First-principles data

Task: estimate the DLPNO-CCSD(T)/CBS//B3LYP-D4 plus ωB97M-V/SMD solvation result for the breaking of the Si-O bond in a cluster model of SiO2, Si(OH)2F-OSiH3, on reaction with F⁻ in the aqueous phase (3 additional explicit H₂O, etchant at 1 mol L⁻¹, associative reaction path) (remark: this method missed its lab check).
Answer: Gibbs energy barrier at 25 °C (largest rise from the reactants or any minimum reached first) 64.5 kJ/mol and log10 of the Eyring rate per bond in s⁻¹ (25 °C, 1 mol/L of etchant) 1.5